Calculated properties

## 4H-SiC, B$_\text{Si}$-H$_\text{i}$ pair, 4H polytype, charge -1, spin 1/2, on the hexagonal site of Si, about C3v symmetry, nucleus: C with 4 Si at 1.88 to 1.91 Å, 4.33 Å from the atom with the most spin, mean of 3 alike
PBEsol on HSE06 geometries results
isotropic ¹³C hyperfine coupling a: 28.8 MHz
axial ¹³C hyperfine coupling b (A∥ = a + 2b): 1.28 MHz
net spin on the atom (in its Voronoi cell): 0.017 electrons

## α-Al$_{2}$O$_{3}$ (R$\bar{3}$c, no. 167), C$_\text{Al}$-Vac$_\text{Al}$ pair, charge +3, spin 5/2, about C1 symmetry, nucleus: C with 3 O at 1.28 to 1.29 Å, part of the defect, 6.48 Å from the atom with the most spin
PBEsol on HSE06 geometries results
isotropic ¹³C hyperfine coupling a: -0.06 MHz
axial ¹³C hyperfine coupling b (A∥ = a + 2b): 0.16 MHz
net spin on the atom (in its Voronoi cell): 0.000 electrons

## cubic diamond (C), Ti$_\text{C}$ defect, charge -1, spin 1/2, about D2d symmetry, nucleus: C with 4 C at 1.49 to 1.56 Å, 2.57 Å from the atom with the most spin, mean of 8 alike
HSE06 hybrid DFT results
isotropic ¹³C hyperfine coupling a: 35.1 MHz
axial ¹³C hyperfine coupling b (A∥ = a + 2b): 1.42 MHz
net spin on the atom (in its Voronoi cell): 0.013 electrons
net s spin on the atom (in its PAW sphere): 0.005 electrons
net p spin on the atom (in its PAW sphere): 0.005 electrons

## beta-Si$_{3}$N$_{4}$, C$_\text{Si}$-P$_\text{Si}$ pair, charge 0, spin 1/2, about C1 symmetry, nucleus: C with 3 N at 1.44 to 1.46 Å, part of the defect and with the most spin
PBEsol on HSE06 geometries results
isotropic ¹³C hyperfine coupling a: 124 MHz
axial ¹³C hyperfine coupling b (A∥ = a + 2b): 68.7 MHz
net spin on the atom (in its Voronoi cell): 0.569 electrons

## Si-I, C$_\text{Si}$-C$_\text{i}$ pair, charge 0, spin 1, about D2d symmetry, nucleus: C with 1 C at 1.42 Å and 2 Si at 1.90 Å, part of the defect and with the most spin, mean of 2 alike
HSE06 hybrid DFT results
isotropic ¹³C hyperfine coupling a: 22.9 MHz
axial ¹³C hyperfine coupling b (A∥ = a + 2b): 26.6 MHz
net spin on the atom (in its Voronoi cell): 0.623 electrons
net s spin on the atom (in its PAW sphere): 0.017 electrons
net p spin on the atom (in its PAW sphere): 0.304 electrons

## sinoite (Si$_{2}$N$_{2}$O), C$_\text{N}$-Vac$_\text{N}$ pair, charge +3, spin 1/2, about C1 symmetry, nucleus: C with 3 Si at 1.75 to 1.85 Å, part of the defect and with the most spin
DD-PBE0 on HSE06 geometries results
isotropic ¹³C hyperfine coupling a: 77.4 MHz
axial ¹³C hyperfine coupling b (A∥ = a + 2b): 69.2 MHz
net spin on the atom (in its Voronoi cell): 0.816 electrons

## β-Ga$_{2}$O$_{3}$, C$_\text{O}$ defect, charge +1, spin 1/2, on the O site with 3 Ga at a mean 1.87 Å, about Cs symmetry, nucleus: C with 1 O at 1.45 Å and 3 Ga at 1.97 to 2.27 Å, part of the defect and with the most spin
DD-PBE0 on HSE06 geometries results
remark: this charge is never the stable one
isotropic ¹³C hyperfine coupling a: 86.5 MHz
axial ¹³C hyperfine coupling b (A∥ = a + 2b): 60.8 MHz
net spin on the atom (in its Voronoi cell): 0.613 electrons

## α-quartz SiO2 (P3221), C on Si's site next to interstitial H, charge 0, spin 1/2, about C1 symmetry, nucleus: C with 3 O at 1.33 to 1.38 Å, part of the defect and with the most spin
r²SCAN on HSE06 geometries results
remark: this charge is never the stable one; in a test radical the isotropic part was over 25% off the all-electron value
isotropic ¹³C hyperfine coupling a: 529 MHz
axial ¹³C hyperfine coupling b (A∥ = a + 2b): 73.2 MHz